compound	case	functional	remark	result
free pair of neutral carbon and ruthenium atoms	lowest electronic state found, head-on collision, by centre-of-mass energy	scalar-relativistic CCSD(T)	not checked against measurements	minimum interatomic separation R_min in a collision at 1 eV 1.226 Å; minimum interatomic separation R_min in a collision at 3 eV 1.192 Å; minimum interatomic separation R_min in a collision at 10 eV 1.108 Å; minimum interatomic separation R_min in a collision at 30 eV 0.977 Å; minimum interatomic separation R_min in a collision at 100 eV 0.795 Å; minimum interatomic separation R_min in a collision at 300 eV 0.606 Å
an isolated pair of neutral Rh and I atoms	lowest electronic state found, head-on collision, by centre-of-mass energy	scalar-relativistic Hartree-Fock	not checked against measurements	minimum interatomic separation R_min in a collision at 1000 eV 0.720 Å; minimum interatomic separation R_min in a collision at 3000 eV 0.519 Å
an isolated pair of neutral Be and Ge atoms	lowest electronic state found, head-on collision, by centre-of-mass energy	scalar-relativistic PBE0	not checked against measurements	minimum interatomic separation R_min in a collision at 1000 eV 0.3066 Å; minimum interatomic separation R_min in a collision at 3000 eV 0.1855 Å
free pair of neutral neon and aluminum atoms	lowest electronic state found, head-on collision, by centre-of-mass energy	scalar-relativistic PBE0	not checked against measurements	minimum interatomic separation R_min in a collision at 1000 eV 0.3342 Å; minimum interatomic separation R_min in a collision at 3000 eV 0.2021 Å
free pair of neutral chromium and tungsten atoms	lowest electronic state found, head-on collision, by centre-of-mass energy	scalar-relativistic PBE0	not checked against measurements; lacks spin-orbit coupling, which matters here	minimum interatomic separation R_min in a collision at 1 eV 1.651 Å; minimum interatomic separation R_min in a collision at 3 eV 1.557 Å; minimum interatomic separation R_min in a collision at 10 eV 1.408 Å; minimum interatomic separation R_min in a collision at 30 eV 1.244 Å; minimum interatomic separation R_min in a collision at 100 eV 1.035 Å
free pair of neutral calcium and gold atoms	lowest electronic state found, head-on collision, by centre-of-mass energy	scalar-relativistic LDA	not checked against measurements	minimum interatomic separation R_min in a collision at 1000 eV 0.631 Å; minimum interatomic separation R_min in a collision at 3000 eV 0.4466 Å
an isolated pair of neutral Sn and La atoms	lowest electronic state found, head-on collision, by centre-of-mass energy	scalar-relativistic PBE0	not checked against measurements	minimum interatomic separation R_min in a collision at 1000 eV 0.739 Å; minimum interatomic separation R_min in a collision at 3000 eV 0.533 Å
free pair of neutral sodium and nickel atoms	lowest electronic state found, head-on collision, by centre-of-mass energy	scalar-relativistic Hartree-Fock	not checked against measurements	minimum interatomic separation R_min in a collision at 3000 eV 0.2776 Å
an isolated pair of neutral Rb and Ag atoms	lowest electronic state found, head-on collision, by centre-of-mass energy	scalar-relativistic PBE0	not checked against measurements	minimum interatomic separation R_min in a collision at 1000 eV 0.671 Å; minimum interatomic separation R_min in a collision at 3000 eV 0.4741 Å
free pair of neutral iron and lead atoms	lowest electronic state found, head-on collision, by centre-of-mass energy	scalar-relativistic CCSD(T)	not checked against measurements; lacks spin-orbit coupling, which matters here; less sure, as one determinant describes the pair poorly	minimum interatomic separation R_min in a collision at 10 eV 1.683 Å; minimum interatomic separation R_min in a collision at 30 eV 1.440 Å
free pair of neutral zirconium and lutetium atoms	lowest electronic state found, head-on collision, by centre-of-mass energy	scalar-relativistic MP2	not checked against measurements; less sure, as one determinant describes the pair poorly	minimum interatomic separation R_min in a collision at 1 eV 1.905 Å; minimum interatomic separation R_min in a collision at 3 eV 1.819 Å
free pair of neutral sodium and arsenic atoms	lowest electronic state found, head-on collision, by centre-of-mass energy	scalar-relativistic ωB97M-V	not checked against measurements	minimum interatomic separation R_min in a collision at 1 eV 1.987 Å; minimum interatomic separation R_min in a collision at 3 eV 1.798 Å; minimum interatomic separation R_min in a collision at 10 eV 1.467 Å; minimum interatomic separation R_min in a collision at 30 eV 1.159 Å; minimum interatomic separation R_min in a collision at 100 eV 0.886 Å; minimum interatomic separation R_min in a collision at 300 eV 0.671 Å
free pair of neutral tellurium and hafnium atoms	lowest electronic state found, head-on collision, by centre-of-mass energy	scalar-relativistic Hartree-Fock	not checked against measurements; lacks spin-orbit coupling, which matters here	minimum interatomic separation R_min in a collision at 1 eV 2.105 Å; minimum interatomic separation R_min in a collision at 3 eV 2.017 Å; minimum interatomic separation R_min in a collision at 10 eV 1.833 Å; minimum interatomic separation R_min in a collision at 30 eV 1.585 Å; minimum interatomic separation R_min in a collision at 100 eV 1.268 Å
an isolated pair of neutral N and Sn atoms	lowest electronic state found, head-on collision, by centre-of-mass energy	scalar-relativistic MP2	not checked against measurements	minimum interatomic separation R_min in a collision at 1000 eV 0.4487 Å; minimum interatomic separation R_min in a collision at 3000 eV 0.2872 Å
free pair of neutral hydrogen and phosphorus atoms	lowest electronic state found, head-on collision, by centre-of-mass energy	scalar-relativistic LDA	not checked against measurements	minimum interatomic separation R_min in a collision at 1 eV 0.980 Å; minimum interatomic separation R_min in a collision at 3 eV 0.922 Å; minimum interatomic separation R_min in a collision at 10 eV 0.796 Å; minimum interatomic separation R_min in a collision at 30 eV 0.625 Å; minimum interatomic separation R_min in a collision at 100 eV 0.3999 Å; minimum interatomic separation R_min in a collision at 300 eV 0.2279 Å
an isolated pair of neutral O and I atoms	lowest electronic state found, head-on collision, by centre-of-mass energy	scalar-relativistic CCSD(T)	not checked against measurements	minimum interatomic separation R_min in a collision at 1000 eV 0.4747 Å; minimum interatomic separation R_min in a collision at 3000 eV 0.3074 Å
an isolated pair of neutral Cr and Cu atoms	lowest electronic state found, head-on collision, by centre-of-mass energy	scalar-relativistic Hartree-Fock	not checked against measurements	minimum interatomic separation R_min in a collision at 1000 eV 0.520 Å; minimum interatomic separation R_min in a collision at 3000 eV 0.3649 Å
free pair of neutral calcium and iridium atoms	lowest electronic state found, head-on collision, by centre-of-mass energy	scalar-relativistic Hartree-Fock	not checked against measurements	minimum interatomic separation R_min in a collision at 300 eV 0.851 Å; minimum interatomic separation R_min in a collision at 1000 eV 0.624 Å; minimum interatomic separation R_min in a collision at 3000 eV 0.4424 Å
free pair of neutral argon and molybdenum atoms	lowest electronic state found, head-on collision, by centre-of-mass energy	scalar-relativistic Hartree-Fock	not checked against measurements	minimum interatomic separation R_min in a collision at 1000 eV 0.558 Å; minimum interatomic separation R_min in a collision at 3000 eV 0.3813 Å
free pair of neutral carbon and barium atoms	lowest electronic state found, head-on collision, by centre-of-mass energy	scalar-relativistic LDA	not checked against measurements	minimum interatomic separation R_min in a collision at 1 eV 1.537 Å; minimum interatomic separation R_min in a collision at 3 eV 1.467 Å; minimum interatomic separation R_min in a collision at 10 eV 1.321 Å; minimum interatomic separation R_min in a collision at 30 eV 1.134 Å; minimum interatomic separation R_min in a collision at 100 eV 0.891 Å; minimum interatomic separation R_min in a collision at 300 eV 0.654 Å
free pair of neutral boron and gold atoms	lowest electronic state found, head-on collision, by centre-of-mass energy	scalar-relativistic r2SCAN	not checked against measurements	minimum interatomic separation R_min in a collision at 1000 eV 0.4269 Å; minimum interatomic separation R_min in a collision at 3000 eV 0.2794 Å
free pair of neutral oxygen and phosphorus atoms	lowest electronic state found, head-on collision, by centre-of-mass energy	scalar-relativistic PBE0	not checked against measurements	minimum interatomic separation R_min in a collision at 1 eV 1.142 Å; minimum interatomic separation R_min in a collision at 3 eV 1.112 Å; minimum interatomic separation R_min in a collision at 10 eV 1.037 Å; minimum interatomic separation R_min in a collision at 30 eV 0.918 Å; minimum interatomic separation R_min in a collision at 100 eV 0.737 Å; minimum interatomic separation R_min in a collision at 300 eV 0.513 Å
an isolated pair of neutral Mo and Au atoms	lowest electronic state found, head-on collision, by centre-of-mass energy	scalar-relativistic ωB97M-V	not checked against measurements	minimum interatomic separation R_min in a collision at 1 eV 2.023 Å; minimum interatomic separation R_min in a collision at 3 eV 1.916 Å; minimum interatomic separation R_min in a collision at 10 eV 1.718 Å; minimum interatomic separation R_min in a collision at 30 eV 1.479 Å; minimum interatomic separation R_min in a collision at 100 eV 1.205 Å; minimum interatomic separation R_min in a collision at 300 eV 0.969 Å
free pair of neutral boron and phosphorus atoms	lowest electronic state found, head-on collision, by centre-of-mass energy	scalar-relativistic MP2	not checked against measurements; less sure, as one determinant describes the pair poorly	minimum interatomic separation R_min in a collision at 3000 eV 0.1505 Å
free pair of neutral sodium and xenon atoms	lowest electronic state found, head-on collision, by centre-of-mass energy	scalar-relativistic LDA	not checked against measurements	minimum interatomic separation R_min in a collision at 1 eV 2.369 Å; minimum interatomic separation R_min in a collision at 3 eV 2.057 Å; minimum interatomic separation R_min in a collision at 10 eV 1.700 Å; minimum interatomic separation R_min in a collision at 30 eV 1.353 Å; minimum interatomic separation R_min in a collision at 100 eV 1.013 Å; minimum interatomic separation R_min in a collision at 300 eV 0.769 Å
free pair of neutral fluorine and barium atoms	lowest electronic state found, head-on collision, by centre-of-mass energy	scalar-relativistic Hartree-Fock	not checked against measurements	minimum interatomic separation R_min in a collision at 1 eV 1.589 Å; minimum interatomic separation R_min in a collision at 3 eV 1.523 Å; minimum interatomic separation R_min in a collision at 10 eV 1.374 Å; minimum interatomic separation R_min in a collision at 30 eV 1.179 Å; minimum interatomic separation R_min in a collision at 100 eV 0.949 Å; minimum interatomic separation R_min in a collision at 300 eV 0.732 Å
free pair of neutral neon and gold atoms	lowest electronic state found, head-on collision, by centre-of-mass energy	scalar-relativistic PBE0	not checked against measurements	minimum interatomic separation R_min in a collision at 1 eV 2.094 Å; minimum interatomic separation R_min in a collision at 3 eV 1.791 Å; minimum interatomic separation R_min in a collision at 10 eV 1.496 Å; minimum interatomic separation R_min in a collision at 30 eV 1.250 Å; minimum interatomic separation R_min in a collision at 100 eV 0.984 Å; minimum interatomic separation R_min in a collision at 300 eV 0.750 Å
free pair of neutral hydrogen and cadmium atoms	lowest electronic state found, head-on collision, by centre-of-mass energy	scalar-relativistic PBE0	not checked against measurements	minimum interatomic separation R_min in a collision at 1000 eV 0.197 Å; minimum interatomic separation R_min in a collision at 3000 eV 0.1056 Å
free pair of neutral barium and thallium atoms	lowest electronic state found, head-on collision, by centre-of-mass energy	scalar-relativistic ωB97M-V	not checked against measurements	minimum interatomic separation R_min in a collision at 300 eV 1.054 Å; minimum interatomic separation R_min in a collision at 1000 eV 0.790 Å; minimum interatomic separation R_min in a collision at 3000 eV 0.580 Å
free pair of neutral potassium and cobalt atoms	lowest electronic state found, head-on collision, by centre-of-mass energy	scalar-relativistic r2SCAN	not checked against measurements; r2SCAN's free Co atom has a configuration that isn't the lowest in CCSD(T)	minimum interatomic separation R_min in a collision at 1 eV 1.816 Å; minimum interatomic separation R_min in a collision at 3 eV 1.630 Å; minimum interatomic separation R_min in a collision at 10 eV 1.385 Å; minimum interatomic separation R_min in a collision at 30 eV 1.155 Å; minimum interatomic separation R_min in a collision at 100 eV 0.897 Å
free pair of neutral neon and hafnium atoms	lowest electronic state found, head-on collision, by centre-of-mass energy	scalar-relativistic CCSD(T)	not checked against measurements	minimum interatomic separation R_min in a collision at 1000 eV 0.507 Å; minimum interatomic separation R_min in a collision at 3000 eV 0.3474 Å
free pair of neutral nitrogen and selenium atoms	lowest electronic state found, head-on collision, by centre-of-mass energy	scalar-relativistic r2SCAN	not checked against measurements	minimum interatomic separation R_min in a collision at 1 eV 1.312 Å; minimum interatomic separation R_min in a collision at 3 eV 1.267 Å; minimum interatomic separation R_min in a collision at 10 eV 1.167 Å; minimum interatomic separation R_min in a collision at 30 eV 1.022 Å; minimum interatomic separation R_min in a collision at 100 eV 0.812 Å; minimum interatomic separation R_min in a collision at 300 eV 0.591 Å